{"formula": "monoclinic LaInRb2S4", "sg": "P2/m, No. 10", "xc": "Hartree-Fock+SOC", "theoretical minimum direct band gap [eV]": 8.347}
{"formula": "monoclinic ordered Zr0.5Ti0.5S3", "sg": "Pm, No. 6", "case": "[010], [001] shear strain component = +5.4%", "xc": "HSE06+D3(BJ)", "theoretical minimum direct band gap [eV]": 1.459, "strain energy per atom [meV atom⁻¹]": 4.817, "shear stress τ [GPa]": 1.484}
{"formula": "In2GaAl2P5", "sg": "I-4m2", "xc": "HSE06 hybrid DFT", "theoretical minimum direct band gap [eV]": 2.243}
{"formula": "orthorhombic CaF2", "sg": "Pnnm, No. 58", "xc": "sX-LDA", "theoretical minimum direct band gap [eV]": 8.927, "experiment": "CaF2 (fluorite, Fm-3m): smallest direct gap = 11.7 eV (single crystal, Γ15-Γ1 interband transition, above exciton peak, reflection spectra)"}
{"formula": "Sc4Al3GaO12", "sg": "P-1", "xc": "HSE06 hybrid DFT", "theoretical minimum direct band gap [eV]": 6.747}
{"formula": "orthorhombic ordered Rb0.75K0.25I", "sg": "Cmmm, No. 65", "case": "(001)-plane biaxial strain: -3%, cell clamped out of plane", "xc": "HSE06 hybrid DFT", "theoretical minimum direct band gap [eV]": 4.953}
{"formula": "ZnHg3Se4", "sg": "Amm2", "xc": "HSE06 hybrid DFT", "theoretical minimum direct band gap [eV]": 0.292}
{"formula": "orthorhombic Al2InP3", "sg": "Imm2, No. 44", "xc": "DFT-LDA", "theoretical minimum direct band gap [eV]": 1.535}
{"formula": "Lu2BiAsO8", "sg": "C2", "xc": "DFT (PBEsol)", "theoretical minimum direct band gap [eV]": 1.352}
{"formula": "rhombohedral ordered Cd0.5Mg0.5S0.5Se0.5", "sg": "R3m, No. 160", "case": "ε_biax = -1.5% in the (0001) plane", "xc": "r2SCAN meta-GGA", "theoretical minimum direct band gap [eV]": 1.692}
{"formula": "orthorhombic AuAgY2Ca2Te6", "sg": "Amm2, No. 38", "case": "ε_biax = -2% in the (001) plane", "xc": "r2SCAN+SOC", "theoretical minimum direct band gap [eV]": 0.736}
{"formula": "hexagonal BaO", "sg": "P63/mmc, No. 194", "case": "at 6 GPa", "xc": "DFT-LDA", "theoretical minimum direct band gap [eV]": 2.018, "experiment": "BaO (NaCl type, Fm-3m) at ambient pressure: smallest direct gap = 3.98 eV (single crystal, 2 K, direct gap at X point)"}
{"formula": "trigonal PbCsO6I", "sg": "P312, No. 149", "case": "at 5 GPa", "xc": "HSE06 hybrid DFT", "theoretical minimum direct band gap [eV]": 3.410}
{"formula": "monoclinic TiSiO4", "sg": "P2/c, No. 13", "case": "lattice parameters set to SnSiO4 values", "xc": "HSE06 hybrid DFT", "theoretical minimum direct band gap [eV]": 3.912}
{"formula": "tetragonal AgSr2LiO4", "sg": "P4/mmm, No. 123", "case": "uniaxially strained by -1.5% along [001]", "xc": "HSE06 hybrid DFT", "theoretical minimum direct band gap [eV]": 2.420, "strain energy per atom [meV atom⁻¹]": 1.620, "uniaxial normal stress (compression negative) [GPa]": -2.518}
{"formula": "rhombohedral YCsS2", "sg": "R-3m, No. 166", "case": "lattice parameters set to CsLaS2 values", "xc": "r2SCAN meta-GGA", "theoretical minimum direct band gap [eV]": 3.102}
{"formula": "Pb2BiSbSe5", "sg": "Cm", "xc": "HSE06 hybrid DFT", "theoretical minimum direct band gap [eV]": 1.011}
{"formula": "rhombohedral CuCNSe", "sg": "R3m, No. 160", "case": "lattice parameters set to CuCNS values", "xc": "DFT-LDA", "theoretical minimum direct band gap [eV]": 2.083}
{"formula": "cubic ScNaRb2Cl6", "sg": "Fm-3m, No. 225", "case": "lattice parameters set to Rb2NaAlCl6 values", "xc": "TASK", "theoretical minimum direct band gap [eV]": 5.162}
{"formula": "tetragonal Ag2KPS4", "sg": "I-42m, No. 121", "xc": "HSEsol", "theoretical minimum direct band gap [eV]": 2.814}
{"formula": "tetragonal ordered Mo0.5W0.5O3", "sg": "P4/n, No. 85", "xc": "DD-r2SCANH", "theoretical minimum direct band gap [eV]": 1.989}
{"formula": "monoclinic ordered Mg0.2Zn0.8Se0.6Te0.4", "sg": "Cm, No. 8", "xc": "r2SCAN+SOC", "theoretical minimum direct band gap [eV]": 1.633}
{"formula": "rhombohedral CoNaO2", "sg": "R-3m, No. 166", "case": "lattice parameters set to NaInO2 values", "xc": "DFT (PBEsol)", "theoretical minimum direct band gap [eV]": 0.606}
{"formula": "tetragonal AlCd2NaSe4", "sg": "I-4, No. 82", "case": "at 2 GPa", "xc": "evGW0@r2SCAN", "theoretical minimum direct band gap [eV]": 3.018}